DFT results

DFT (r2SCAN) predicts that In3Ag5O4 [P2] has a calculated E<sub>g</sub> of 0.0 eV.

SCAN gives Ag5Ge2 [R-3m] a D(E) averaged from about 0.2 eV below to about 0.2 eV above E<sub>F</sub> of 0.310 states/eV per atom.

PET-MAD-S 1.6 (machine-learned potential) predicts that cadmium zinc sulfide (Cd<sub>4</sub>ZnS<sub>5</sub>) [Imm2, No. 44] has a ΔH<sub>f</sub> of -0.9 eV/atom.

DFT-PBE predicts that BaSrBi<sub>6</sub> intermetallic [P4/mmm, No. 123] (-3% [100] uniaxial strain, lateral dimensions fixed) has an axial stress under uniaxial loading (tensile positive) of -1.579 GPa.

DFT-PBEsol predicts that TaVO5 [I4mm] (at 20 GPa) has an a of 5.113 Å, a lattice parameter c of 7.169 Å, a density ρ of 5.527 g/cm^3, an average nearest-neighbor distance of 1.732 Å, a minimum distance from V to its nearest neighbors of 1.619 Å and a longest V–neighbour distance in the first coordination sphere of 1.764 Å.

DFT (LDA) predicts that zirconium molybdenum nitride (ZrMoN<sub>2</sub>) [P-6m2, No. 187] (remark: doubtful: it includes the strain energy of another functional's geometry) has a ΔH<sub>f</sub> of -1.5 eV/atom.

DFT (r2SCAN) predicts that hafnium titanium vanadium nitride (Hf<sub>2</sub>Ti<sub>2</sub>VN<sub>5</sub>) [C2/m, No. 12] ((001) biaxial strain, ε<sub>∥</sub> = +2%, ε<sub>⊥</sub> = 0) has a calculated E<sub>g</sub> of 0.0 eV.

DFT-PBEsol gives TiCu [P63/mmc] a total magnetic moment per atom of 0.4 μB/atom.

BLYP predicts that tungsten niobium silicide (WNbSi<sub>4</sub>) [C2/m, No. 12] has a ΔH<sub>f</sub> of -0.1 eV/atom.

GLLB-SC gives spinel Y2CdS4 [Fd-3m] an electron effective mass of 0.27 m0.

DFT (LDA) predicts that In<sub>3</sub>GaAs<sub>3</sub>Bi [Amm2, No. 38] has a lowest optical phonon frequency at Γ (imaginary shown as negative) of 21.50 cm^-1.

DFT-PBEsol gives RuCoPtAg intermetallic [Pmmm, No. 47] (P = 1.5 GPa) a longest Ru–neighbour distance in the first coordination sphere of 2.735 Å and a volumetric change of -0.777 %.

revPBE predicts that Fe<sub>2</sub>Co<sub>3</sub>Ni<sub>3</sub> intermetallic [P-4m2, No. 115] (under biaxial strain of -2.4% in the (001) plane) has a calculated E<sub>g</sub> of 0.0 eV.

DFT (LDA) predicts that hafnium zirconium tin sulfide (HfZrSn<sub>2</sub>S<sub>8</sub>) [P3m1, No. 156] (under biaxial strain of -0.8% in the (0001) plane) has an electron effective mass of 0.53 m0.

r2SCAN0 gives Sb4Al2P3As3 [P3m1] (at 4 GPa) a calculated E<sub>g</sub> of 0.0 eV.

optB88-vdW gives Ge<sub>3</sub>Sn<sub>3</sub>N<sub>8</sub> [Pm, No. 6] (remark: doubtful: the gap is so narrow that the bands may be inverted) a direction-averaged hole mass m<sub>h</sub> (harmonic mean) of 0.661 m0.